Computed values

formula  symmetry  theory  theoretical density [g/cm3]  formation energy ΔE$_{cp}$ relative to the most competing phases [meV atom⁻¹]  cohesive energy [eV atom⁻¹]  density of states at the Fermi level [per eV per atom]
Co$_{3}$Fe$_{9}$Zr$_{4}$Hf$_{2}$  No. 164  r2SCAN  8.83  27  5.31  0.64